Calculated properties

## Pd2Sn3 [P-3m1]
PBEsol results
frequency of the lowest Γ-point optical mode (negative values denote imaginary frequencies): 53.78 cm⁻¹

## Sr4NiPtCu2P4 [Imm2], -1% biaxial strain in the (001) plane
r2SCAN results
frequency of the lowest Γ-point optical mode (negative values denote imaginary frequencies): 80.49 cm⁻¹

## SnSiO₄ [I4̄], +3% biaxial strain parallel to (001)
r2SCAN results
frequency of the lowest Γ-point optical mode (negative values denote imaginary frequencies): 119.4 cm⁻¹

## HfPtPdCu [I4̄m2]
PBEsol results
frequency of the lowest Γ-point optical mode (negative values denote imaginary frequencies): 125.9 cm⁻¹

## shandite-type Ni₃In₂Se₂, at a pressure of 16 GPa
SevenNet-0 (machine-learned potential) results
frequency of the lowest Γ-point optical mode (negative values denote imaginary frequencies): 31.54 cm⁻¹

## hR24-tungsten triboride [R3̄m]
SevenNet-0 (machine-learned potential) results
frequency of the lowest Γ-point optical mode (negative values denote imaginary frequencies): 121.7 cm⁻¹

## Cs₂PbH₄ [I4/mmm]
PBEsol results
frequency of the lowest Γ-point optical mode (negative values denote imaginary frequencies): -1091 cm⁻¹

## CdSnTeO₆ [P312]
SevenNet-l3i5 (machine-learned potential) results
frequency of the lowest Γ-point optical mode (negative values denote imaginary frequencies): 99.08 cm⁻¹

## AgAu₅Zn₂ [I4/mmm]
PET-MAD-S 1.6 (machine-learned potential) results
frequency of the lowest Γ-point optical mode (negative values denote imaginary frequencies): 27.79 cm⁻¹

## V₄CP₂N [P3̄m1]
PET-OMat-S (machine-learned potential) results
frequency of the lowest Γ-point optical mode (negative values denote imaginary frequencies): 133.3 cm⁻¹

## Zn₅STe₄ [I4̄]
SG4 results
frequency of the lowest Γ-point optical mode (negative values denote imaginary frequencies): 61.06 cm⁻¹
mean clamped-ion dielectric constant: 8.585
mean long-wavelength refractive index: 2.930

## Sr2LuWO6 [C2/m]
r2SCAN results
frequency of the lowest Γ-point optical mode (negative values denote imaginary frequencies): 71.63 cm⁻¹

## MnPdCuGe2 [I-4m2]
HSE06 results
frequency of the lowest Γ-point optical mode (negative values denote imaginary frequencies): 31.59 cm⁻¹

## Si5CGe4 [R3m], -3% uniaxial strain along [0001]
PBEsol results
frequency of the lowest Γ-point optical mode (negative values denote imaginary frequencies): 56.35 cm⁻¹

## Ga4PAsSb2 [Amm2]
PET-OMAD-S (machine-learned potential) results
frequency of the lowest Γ-point optical mode (negative values denote imaginary frequencies): 48.17 cm⁻¹
κ_l,avg (300 K): 17.97 W m⁻¹ K⁻¹
orientation-averaged phonon thermal conductivity at room temperature for isotopically pure material: 18.29 W m⁻¹ K⁻¹

## AlB2 [P6/mmm], -1.2% uniaxial strain along [11-20]
HSE06 results
frequency of the lowest Γ-point optical mode (negative values denote imaginary frequencies): 298.8 cm⁻¹

## NiPdIn4 [P4/mmm]
r2SCAN results
frequency of the lowest Γ-point optical mode (negative values denote imaginary frequencies): 80.36 cm⁻¹

## RbKCl2 [Fm-3m]
PET-MAD-S 1.6 (machine-learned potential) results
frequency of the lowest Γ-point optical mode (negative values denote imaginary frequencies): 95.81 cm⁻¹

## BaAgAsSe₃ [P2₁/m]
PBEsol results
frequency of the lowest Γ-point optical mode (negative values denote imaginary frequencies): -38.98 cm⁻¹

## In₄BiSb₂Se [I4̄2m], +2% biaxial strain parallel to (100)
PET-OMAD-S (machine-learned potential) results
frequency of the lowest Γ-point optical mode (negative values denote imaginary frequencies): 35.34 cm⁻¹

## magnesium boron nitride (Mg₃BN₃) [P6₃/m]
AM05 results
frequency of the lowest Γ-point optical mode (negative values denote imaginary frequencies): 231.0 cm⁻¹

## Cd₄SnGeO₈ [C2/m]
PBEsol results
frequency of the lowest Γ-point optical mode (negative values denote imaginary frequencies): 60.03 cm⁻¹

## 3R-TaSe2 [R3m], at 6 GPa
rVV10 results
frequency of the lowest Γ-point optical mode (negative values denote imaginary frequencies): 140.6 cm⁻¹

## Na3Hg2In3Te8 [P-4]
MACE-MPA-0 (machine-learned potential) results
frequency of the lowest Γ-point optical mode (negative values denote imaginary frequencies): 20.19 cm⁻¹

## CsErS₂ [R3̄m], -1.2% biaxial strain parallel to (0001)
PBEsol results
frequency of the lowest Γ-point optical mode (negative values denote imaginary frequencies): 57.04 cm⁻¹

## BeTe [P42/mnm]
r2SCAN results
frequency of the lowest Γ-point optical mode (negative values denote imaginary frequencies): 24.44 cm⁻¹
κ_l,avg (300 K): 26.49 W m⁻¹ K⁻¹
lattice thermal conductivity κ_⊥ (normal to c) at room temperature: 20.85 W m⁻¹ K⁻¹
κ_L along the c axis at room temperature: 37.77 W m⁻¹ K⁻¹
orientation-averaged phonon thermal conductivity at room temperature for isotopically pure material: 32.27 W m⁻¹ K⁻¹

## Sn₃As₂SeS₅ [P1], -0.5% biaxial strain parallel to (010)
PET-OMAD-S (machine-learned potential) results
frequency of the lowest Γ-point optical mode (negative values denote imaginary frequencies): 44.61 cm⁻¹

## Sn₄SSe₃ [R3̄m]
PET-OMat-S (machine-learned potential) results
frequency of the lowest Γ-point optical mode (negative values denote imaginary frequencies): -40.24 cm⁻¹

## Mo₃Rh₂Pt [P6̄m2], lattice fixed to that of Mo₃Rh₂Ni
PBEsol results
frequency of the lowest Γ-point optical mode (negative values denote imaginary frequencies): 76.93 cm⁻¹

## CdHgSTe [Cm], [010], [001] shear strain component = +3.6%
PET-OMAD-S (machine-learned potential) results
frequency of the lowest Γ-point optical mode (negative values denote imaginary frequencies): 18.98 cm⁻¹

## Ga₅P₄Sb [Cm]
GFN1-xTB (tight binding) results
frequency of the lowest Γ-point optical mode (negative values denote imaginary frequencies): 43.33 cm⁻¹

## Zr₂Ge [I4/mcm]
r2SCAN results
frequency of the lowest Γ-point optical mode (negative values denote imaginary frequencies): 130.8 cm⁻¹